{"compound": "anti-NiAs-type RhB", "method": "phonons alone in PBEsol, at 300 K", "electron MFP at 300 K [nm]": 25.3}
{"compound": "AlB2-type NbB2", "space_group": "P6/mmm", "method": "phonons alone in PBEsol, at 300 K", "electron MFP at 300 K [nm]": 7.7}